Simulation summary

r2SCAN+rVV10 gives the band of the bend of OH bonded to Al and In (mixed with the bend of OH bonded to two Zn; the lower in wavenumber of 2 such; one mode per cell) at the reacting site before the step O-AlCl2* + H2O → O-AlCl(OH)* + HCl (earlier: AlCl3 monomer binds at O-H and loses Cl as HCl) on amorphous InGaZnO4 with 6.9 OH per nm² (1.2 nm² cell) (remark: not checked against measurements; one small patch, and a learned potential made the glass) an integrated IR absorption intensity per cell, polarised along the surface normal of 100 km/mol.

PBEsol predicts that the band of the O-H stretch of OH bonded to Hf and Si (one mode per cell) at the reacting site before the step O-Hf(NEtMe)(OH)2* + H2O → O-Hf(OH)3* + HNEtMe (earlier: Hf(NEtMe)4 binds at O-H and loses NEtMe as HNEtMe, then H2O replaces the grafted group's NEtMe with OH, releasing HNEtMe (twice)) on hydroxylated α-cristobalite SiO2(101) (single silanols, 4.9 OH/nm²) (1.6 nm² cell) (remark: not checked against measurements; rough, from few k-points) has an IIR per cell (in-plane, x + y) of 180 km/mol.

r2SCAN+rVV10 gives the band of the antisymmetric N-H stretch of NH2 bonded to Si (one mode per cell) at the reacting site after the step N-H* + HfI4 → N-HfI3* + HI on β-Si3N4(0001) with 6.0 NH2/nm² and 6.0 NH/nm² (1.5 nm² cell) (remark: not checked against measurements; the product may have lower forms) an integrated IR absorption intensity per cell, polarised along the surface normal of 1.4 km/mol.

PBEsol predicts that the band of the skeletal bend at CH bonded to two C (the lower in wavenumber of 2 such; one mode per cell) at the reacting site after the step Si-H* + CoCp2 → Si-C5H5* + CoH(C5H5) on (2×1)-reconstructed Si(100) surface with each dimer atom capped by a single H (1.2 nm² cell) (remark: not checked against measurements; the product may have lower forms; rough, from few k-points) has an IIR per cell (in-plane, x + y) of 49 km/mol.

r2SCAN+rVV10 gives the band of the antisymmetric C-H stretch of CH3 bonded to N (2 modes per cell) at the reacting site after the step SiMe3(NMe2) → SiMe3* + NMe2* on bare Cu(100) surface (1.0 nm² cell) (remark: not checked against measurements; the product may have lower forms) an integrated IR absorption intensity per cell, polarised along the surface normal of 1.2 km/mol.

r2SCAN+rVV10 predicts that the band of the umbrella of CH3 bonded to N (mixed with the antisymmetric deformation of CH3 bonded to N; one mode per cell) at the reacting site after the step SiMe3(NMe2) → SiMe3* + NMe2* on Ru(0001) + 1/4 ML O (hcp hollows, 2×2) (1.0 nm² cell) (remark: not checked against measurements; the product may have lower forms) has an integrated IR absorption intensity per cell, polarised along the surface normal of 0.4 km/mol.

PBEsol predicts that the band of the Hf-S stretch of S bonded to Ge and Hf (mixed with the Ge-S stretch of S bonded to Ge and Hf; one mode per cell) at the reacting site after the step S-H* + HfCl4 → S-HfCl3* + HCl on (SH + H)/Ge(100)-(2×1) with one pair on every dimer and all pairs oriented alike along the row (1.3 nm² cell) (remark: not checked against measurements; the product may have lower forms; rough, from few k-points) has an IIR per cell (in-plane, x + y) of 75 km/mol.

rev-vdW-DF2 gives the band of the bend of OH bonded to two Al (mixed with the Si-O stretch of O bonded to two Al and Si; the higher in wavenumber of 2 such; 7 modes per cell) at the reacting site before the step O-SiMe3* + ZnEt2 → O-ZnEt* + SiMe3Et (earlier: SiMe3(NMe2) binds at O-H and loses NMe2 as HNMe2) on hydroxylated α-Al2O3(0001), with 15.3 bridging OH per nm² (1.4 nm² cell) (remark: not checked against measurements) an integrated IR absorption intensity per cell, polarised along the surface normal of 250 km/mol.